monoclinic HfO2 (space group P21/c), interstitial H, charge 0, spin 1/2, about C1 symmetry, nucleus: O with 3 Hf at 2.05 to 2.14 Å and 1 H at 2.18 Å, 2.18 Å from the atom with the most spin by HSE06 (remark: this charge is never the stable one) => oxygen-17 hyperfine interaction tensor eigenvalue closest to zero -12.3 MHz, intermediate-magnitude principal value of the ¹⁷O hyperfine tensor -12.5 MHz, principal component of A(¹⁷O) with the largest absolute value -26.8 MHz, core contribution to the ¹⁷O Fermi contact term 3.50 MHz
gas-phase dissociative electron attachment e⁻ + MoO2Cl2(NHMe2) → MoO2Cl(NHMe2) + Cl⁻ by PBE0-D3(BJ)//ωB97X-D3(BJ) (remark: not checked against measurements) => thermochemical threshold at 0 K -0.18 eV
gas-phase dissociation Ag(Me-amd)⁻ (rearranged) → Ag + Me-amd⁻, Me-amd: N,N'-dimethylacetamidinato by ωB97M-V//ωB97X-D3(BJ) (remark: not checked against measurements) => D(0 K) 1.16 eV
an O vacancy near the interface of Al2O3 on Al0.25Ga0.75N(0001), 0.8 Å into the amorphous Al2O3 from interface 1, the Ga face, (0001), of Al0.25Ga0.75N against Al2O3, total charge 0, reaction: the O vacancy + H2 → 2 H on its cations by r2SCAN+rVV10 + transition-state theory with a kT/h prefactor (remark: one path at one site in one model; an end point may not be fully relaxed; more than one step, with one saddle converged; not checked against measurements) => base-10 logarithm of the zero-point-corrected forward rate in s⁻¹ at 125 °C 7.0, base-10 logarithm of the zero-point-corrected forward rate in s⁻¹ at 400 °C 9.7
gas-phase abstraction reaction of TiF$_4$ with CH$_3$ to give TiF$_3$ and CH$_3$F by transition-state theory with Eckart tunneling on CCSD(T)//ωB97X-D3(BJ) (remark: not checked against measurements; its basis overbinds saddles with such heavy atoms, so the barrier is probably too low) => log₁₀ of the second-order rate constant (cm³ molecule⁻¹ s⁻¹) in the infinite-pressure limit at 100 °C -32.6, log₁₀ of the second-order rate constant (cm³ molecule⁻¹ s⁻¹) in the infinite-pressure limit at 200 °C -28.3, log₁₀ of the second-order rate constant (cm³ molecule⁻¹ s⁻¹) in the infinite-pressure limit at 300 °C -25.5, log₁₀ of the second-order rate constant (cm³ molecule⁻¹ s⁻¹) in the infinite-pressure limit at 400 °C -23.4
gas-phase reaction SnH3Et → SnH3 + Et by a collision-limit estimate on ωB97M(2)//PBE0-D3(BJ) (remark: not checked against measurements) => log10 of an upper bound on the high-pressure rate constant in s⁻¹ at 200 °C -11.5, log10 of an upper bound on the high-pressure rate constant in s⁻¹ at 300 °C -6.2, log10 of an upper bound on the high-pressure rate constant in s⁻¹ at 400 °C -2.5
gallium phosphide GaP by PBEsol => unit-cell parameter a 5.474 Å [observed: a = 5.451 Å (cubic, 300 K)]
the aqueous oxidation of the Si-Si bond of SiHF-Si on an edge of a ten-atom cage cut from silicon and capped with H, as on a (100) face (a cluster model of silicon) by H2O2, 3 further explicit waters, etchant at 1 mol/L, multistep oxidation by PBE0-D3(BJ)/SMD//B3LYP-D4 (remark: this method missed its lab check; the change with temperature is unreliable) => log10 of the reaction rate per bond in 1/s from the Eyring equation at 80 °C with 1 M etchant -0.4
Ru (space group P63/mmc), Mo on Ru's site at the coherent twin boundary on (10-12) by r2SCAN (remark: not checked against measurements) => segregation energy at the smaller site in the fault plane (negative = bound) -0.001 eV, E$_{seg}$ at the most stable site near the fault, negative for binding -0.265 eV
dried amorphous SiO2, with strained, exposed Si and 1.4 free OH per nm², W atom (in F5W; bonded to 5 F, and to O of the surface) of reacted WF6 (split into F5W (on O) and F (on Si)), coverage 0.69 per nm² by r2SCAN on r2SCAN+rVV10 geometries (remark: one small patch, and a learned potential made the glass; the surface is metastable, as it has a lower form; other products may be lower; less sure, as electrons probably drifted into a level that the hole pulls down) => Bader atomic charge q(W) in the core-hole final state, hole charge counted 3.21 e, core-hole-induced increase in the adsorbate's Bader electron count (overestimates CT) 0.48
RuCp2 adsorbed on hydroxylated α-Al2O3(0001), with 15.3 bridging OH per nm², coverage 0.73 per nm², intact by ωB97M-V//r2SCAN+rVV10 (remark: not checked against measurements) => E$_{ads}$ (negative for stable adsorption) -0.90 eV
gas-phase dissociative electron attachment e⁻ + RhCp(NCMe) → RhCp⁻ + MeCN, NCMe: acetonitrile by B2GP-PLYP-D3(BJ)//ωB97X-D3(BJ) (remark: not checked against measurements) => thermochemical threshold at 0 K 0.57 eV
amorphous In-Ge oxide (In:Ge = 5:1) by HISS (remark: a learned potential made the glass; not checked against measurements; larger cells give narrower gaps) => computed band gap counting localised tail states as part of the bands 3.15 eV
one Ni atom on suspended graphene with a C mono-vacancy under 6% tensile biaxial strain by rev-vdW-DF2 on r2SCAN+rVV10 geometries (remark: not checked against measurements; the saddle is unconfirmed; assumes that the spin changes freely; leaving the opening costs more) => cross-layer diffusion barrier starting at the landing site 0.68 eV
aqueous-phase oxidation of GeH$_2$(SiH$_3$)-SiH$_3$ (a cluster representing SiGe) at the Ge-Si bond by the HO$_2$⁻ ion, multistep oxidation in 1 M etchant with 2 extra explicit solvent waters by ωB97M-V/SMD//B3LYP-D4 (remark: this method missed its lab check; ωB97M-V's barriers for Ge and SiGe are far above those from measured etch rates) => maximum Gibbs energy rise from the reactants or any minimum to a later transition state at 25 °C 48.9 kJ/mol, log10 of the reaction rate per bond in 1/s from the Eyring equation at 25 °C with 1 M etchant 4.2, log10 of the bimolecular Eyring rate constant per bond (L mol⁻¹ s⁻¹, 25 °C, dilute limit) 4.2
gaseous HfCp(NH2), name: amido(cyclopentadienyl)hafnium by binary-encounter-Bethe (BEB) theory on Hartree-Fock orbitals with an ωB97M-V threshold (remark: not checked against measurements; Hartree-Fock's electronic state may differ from DFT's; spin-contaminated) => σ$_{ion}$ (total, electron impact, 50 eV) 18.6 Å², σ$_{ion}$ (total, electron impact, 70 eV) 19.2 Å², σ$_{ion}$ (total, electron impact, 100 eV) 18.3 Å², σ$_{ion}$ (total, electron impact, 200 eV) 14.3 Å², σ$_{ion}$ (total, electron impact, 500 eV) 8.27 Å², σ$_{ion}$ (total, electron impact, 1000 eV) 4.99 Å²
process e⁻ + CuCl(C$_2$H$_4$) → CuCl⁻ + C$_2$H$_4$ (DEA, gas phase) by B2GP-PLYP-D3(BJ)//ωB97X-D3(BJ) (remark: not checked against measurements) => thermochemical threshold at 0 K 0.44 eV
clean (100) surface of TiN, inhibitor layer of hexanethiol (bound by HexSH → C6H13S* + ½ H2), 1.78 nm² periodic slab, molecular surface concentration 0.6 nm⁻² by r2SCAN+rVV10 => workfunction 2.95 eV
H:Si$_{0.25}$Ge$_{0.75}$(001)-2×1, reaction H* + H* → H2(g) (recombinative desorption) at the two atoms of one dimer (Si-H and Si-H), lateral cell area of 2.51 nm² by HSE06-D3(BJ)//r2SCAN+rVV10 with a ωB97M-V cluster correction (remark: not checked against measurements; one random arrangement of the alloy) => ΔE to the non-interacting products (reaction energy) 2.27 eV, reaction energy with products still adsorbed 2.20 eV, desorption energy E$_{des}$ (gaseous product) 0.07 eV
the gas-phase reaction Ru(iPr-fmd)3 → Ru(iPr-fmd)2 + iPr-fmd, iPr-fmd: N,N'-diisopropylformamidinato by a collision-limit estimate on PBE0-D3(BJ) (remark: not checked against measurements) => log10 of an upper bound on the high-pressure rate constant in s⁻¹ at 200 °C -7.5, log10 of an upper bound on the high-pressure rate constant in s⁻¹ at 300 °C -2.3, log10 of an upper bound on the high-pressure rate constant in s⁻¹ at 400 °C 1.4
individual Mo adatom on Cu(111) in the presence of 0.25 ML of coadsorbed S by transition-state theory on r2SCAN+rVV10 (remark: not checked against measurements; the added element's arrangement is assumed) => single-path hopping rate in the most favourable direction at 25 °C 5.4e-09 s⁻¹, single-path hopping rate in the most favourable direction at 100 °C 0.00011 s⁻¹, single-path hopping rate in the most favourable direction at 250 °C 8.6 s⁻¹, single-path hopping rate in the most favourable direction at 400 °C 4500 s⁻¹
H-passivated Si(001)-(2×1) with nonrebonded SB step edges, reaction SiCl4(g) + H* → SiCl3* + HCl(g) (exchange with a surface group; the two bonds swap partners) at a surface Si atom at a step's edge, lateral cell area of 4.73 nm² by transition-state theory on r2SCAN+rVV10 (remark: not checked against measurements) => base-10 logarithm of the per-site rate (s⁻¹, per free site) of barrier crossing from the gas at 1 Torr and 400 °C -15.2, base-10 logarithm of the per-site rate (s⁻¹, per free site) of barrier crossing from the gas at 1 Torr and 600 °C -11.1, base-10 logarithm of the per-site rate (s⁻¹, per free site) of barrier crossing from the gas at 1 Torr and 800 °C -8.5, base-10 logarithm of the per-site rate (s⁻¹, per free site) of barrier crossing from the gas at 1 Torr and 1000 °C -6.7, log k (base 10, s⁻¹) referenced to the adsorbed state, T = 400 °C -6.3, log k (base 10, s⁻¹) referenced to the adsorbed state, T = 600 °C -2.0
Sc/Nb co-substituted Pca2₁ HfO$_2$ (Sc on 3.12% of cation sites, Nb on 3.12% of cation sites), zero pressure, single Hf$_{30}$ScNbO$_{64}$ SQS realization, lowest switching path found with all atoms free to move independently, 32 f.u. by r2SCAN+rVV10 (remark: not checked against measurements) => ΔE$_{sw}$ (switching barrier) 57.6 meV per formula unit
gallium nitride GaN, complex formed by a H interstitial and a F interstitial, charge state 0, Cs symmetry by r2SCAN => H–N bond length at the defect 1.008 Å, d(H···F) from the defect H to the closest acceptor it faces 1.914 Å, F–H bond length at the defect 1.914 Å, total spin magnetic moment 0 μ_B